Within r²SCAN+rVV10, the band of the rock of NH2 bonded to Ge (one mode per cell) at the reacting site after the step NH3(g) → NH2* + H* (at neighbouring atoms of two dimers in one row (bare Ge and bare Ge)) on clean Si(001)-2×1 (2.4 nm² cell) (remark: the product may have lower forms) is found to have a harmonic wavenumber of 891 cm-1 and a harmonic wavenumber with D in place of H of 659 cm-1.
Within ωB97M-V//ωB97X-D3(BJ), the gas-phase dissociative ionization e⁻ + MnCp(CO)(NCMe) → Mn(CO)(NCMe)⁺ (rearranged) + Cp + 2 e⁻ (NCMe: acetonitrile) (remark: not checked against measurements; a ground state's spin is unsure) is found to have a thermochemical threshold energy at 0 K of 8.38 eV.
adsorbed AlCl₃ on the Al-terminated (100) surface of RuAl at a preadsorbed Al coverage of 14.9 atoms nm⁻² (supercell area of 1.07 nm²) was studied in rev-vdW-DF2 (remark: the layer is metastable), where its shortest bond from adsorbate Al to surface Al equals 2.56 Å, its shortest bond from adsorbate Cl to surface Al equals 2.29 Å and its longest Al-Cl bond length within the adsorbate equals 2.36 Å.
Cd on Sn's site in rutile SnO2 (P42/mnm) (charge -1, spin 1/2, about C2h symmetry, nucleus: Sn with 6 O at 1.98 to 2.08 Å, 3.89 Å from the atom with the most spin, mean of 2 alike) was studied in HSE06 hybrid DFT, where its net spin on the atom (in its Voronoi cell) equals 0.000 electrons and its net s spin on the atom (in its PAW sphere) equals -0.001 electrons.
The reaction Hf* + 4 F* + 4 CH3SH(g) → Hf vacancy + Hf(SCH3)4(g) + 4 HF(g) at a top Hf atom (originally bonded to 6 F) on HfF₄(100) (1.52 nm² supercell) was studied in r²SCAN+rVV10 (remark: this method missed its lab check on which materials etch), where its overall reaction energy per atom removed equals 7.27 eV.
Within rev-vdW-DF2, an ordered monolayer of the phosphonic acid C11H26NO3P (R-PO(OH)2 → RPO3H* + H*, R = 11-aminoundecyl, H* on a surface anion) on pristine (001) facet of monoclinic-phase WO₃ (coverage 1.84 molecules nm⁻², 1 per surface cell) (remark: this kind of calculation missed its lab check; such changes were mostly too negative; protons moved, so the layer isn't quite the equation's product) is found to have a change in work function on coating (the step in the vacuum level, with no band bending) of -1.11 eV.
Within HSE06 hybrid DFT, a pair made of Mg replacing Hf and a H interstitial defect in o-HfO₂ (Pca2₁) (charge 0, spin 1/2, about C1 symmetry, nucleus: O with 1 Mg at 2.10 Å and 2 Hf at 2.24 to 2.27 Å, with the most spin) (remark: this charge is never the stable one; the electron may be partly the host's own) is found to have a net p spin on the atom (in its PAW sphere) of 0.679 electrons.
Within RPBE on r²SCAN+rVV10 geometries, a shorted capacitor of wurtzite Al0.67Sc0.33N (0001) on Pt(111) and under W-ended WN(0001) (8 cation planes thick, ordered alloy with zigzag chains of the rarer cation, fcc Pt and NiAs-type WN strained to fit the film, abrupt single-domain model) (remark: not checked against measurements) is found to have a difference between the polarities in the two interfaces' mean electron barrier (polarized up minus down) of 0.14 eV and an energy difference between the polarities (polarized up minus down) of 1.97 J/m².
Within HSE06 on r²SCAN geometries, an O atom (bonded to 4 In; 3.13 Å from the defect) at interstitial H (charge -1; as H on metal; nearest metals In at 1.8 Å, In at 1.9 Å, In at 2.1 Å, Zn at 3.1 Å and In at 3.4 Å) in amorphous ternary oxide containing indium and zinc in a mole ratio of 5 to 1 (remark: such values missed their lab check; a learned potential made the glass; the structure isn't a minimum in HSE06; usually not the lowest form at this charge) is found to have a quadrupole coupling C_Q of ¹⁷O of 2.54 MHz.
SiHN(CH₂CH(CH₃)(O))(CH₃)₂(ad) on the nickel (111) crystal face was studied in rev-vdW-DF2, where its net Bader charge on the adsorbate equals 0.16 e, its work function change on adsorption (one adsorbate per 0.85 nm²) equals -2.33 eV and its highest harmonic wavenumber of the adsorbate equals 3055 cm-1.
A Br atom (bonded to Br) of intact adsorbed Br2 on pristine (0001) facet of α-phase Al₂O₃ (areal coverage of 0.73 per square nanometer) was studied in r²SCAN+rVV10, where its bond length Br-Br equals 2.36 Å and its height above the adsorbate-free surface's top heavy atom equals 4.5 Å.
Within HSE06 ΔSCF on r²SCAN geometries, a pair made of Be replacing Si and O replacing C in 4H-SiC (4H polytype, charge 0, on the C site with 4 Si at 1.88 to 1.90 Å and the Si site with 4 C at 1.88 to 1.89 Å, atom: Si with 3 C at 1.85 to 1.86 Å and 1 O at 1.86 Å, 1.9 Å from the defect) (remark: such values missed their lab check; the frozen core may make Si's shifts 10 to 20% too large) is found to have a core-level Si 2p binding-energy shift (relative to the same site in the perfect crystal) of 1.16 eV and a core-level Si 2p binding-energy shift (relative to the mean over Si's sites in the perfect crystal) of 1.14 eV.